DFT results

- AsCuOPd in P4/nmm, neutral As-on-Cu antisite, simulation box of 32 atoms: r²SCAN mean outward displacement of first-shell atoms from the defect site -0.158 Å, max. displacement of host atoms 0.244 Å
- Hf2PSe in R3m, (11-20) slab, 7.2 Å thick: r2SCAN+rVV10 workfunction 3.93 eV
- AgScYZn in F-43m: GGA-PBEsol D(E) averaged from about 0.4 eV below to about 0.4 eV above EF 0.960 states/eV per atom
- ClI3K4 in Pm-3m: MS2 (remark: doubtful: it includes the strain energy of another functional's geometry) formation enthalpy -1.75 eV atom⁻¹
- moissanite-6H (CSi), Mo-on-Si substitution (site 1 of 3), 16.7% Mo substitution: r²SCAN a 3.089 Å, lattice parameter c 15.62 Å, mean dopant–neighbour distance over the 4 closest atoms 2.037 Å, ΔV/V (per-atom volumes) 4.086 %
- HfN2Nb in Pbcm, neutral vacant Hf site, relative to the pure elements, supercell of 32 atoms: BEEF-vdW (remark: doubtful: it includes the strain energy of another functional's geometry) defect formation enthalpy ΔHf 3.32 eV
- CaRuRhC2 in I-4m2, (100) surface, 7.4 Å film: rev-vdW-DF2 workfunction 4.81 eV
- C2Mo2NbW in P2_1, (001) slab, 18.2 Å thick: optB88-vdW workfunction 4.13 eV
- S3Sc4Se in Cmmm, Br-on-S substitution (site 1 of 2), 1/12 substitution: GGA-PBEsol ΔE_sub 2.67 eV
- Ge4LaSr in I-4m2, neutral Sr-on-La antisite, relative to the pure elements, supercell of 30 atoms: r²SCAN defect formation enthalpy ΔHf 0.61 eV
- GeLa2S5 in Pbam, (100) slab, 3.9 Å thick: r²SCAN ⟨dNN⟩ 2.611 Å, vertical distance between the film's topmost and bottommost nuclei 3.040 Å, min. internuclear distance 2.407 Å
- AlCuMo2Ru4 in R-3m, (11-20) slab, 6.4 Å thick: GGA-PBEsol D(E) averaged from about 0.2 eV below to about 0.2 eV above EF 0.870 states/eV per atom
- Ag6Ba2La in P6/mmm: MACE-MPA-0 (machine-learned potential) formation enthalpy -0.27 eV atom⁻¹
- Fr5AuBr4 in I4/mmm, (100) surface, 7.8 Å film: HISS EA 1.91 eV
- Au8CuTi in C2/m: MACE-MPA-0 (machine-learned potential) mean atomic volume 17.3 Å³ per atom
- CrF6GaIn in C2: r²SCAN maximum spin magnetic moment on a single atom 3.320 μB